Calculated properties

We ran r2SCAN meta-GGA on an Ag4CuIn(010) slab (space group No. 38) (4.4 Å film) and found that its WF is 4.26 eV.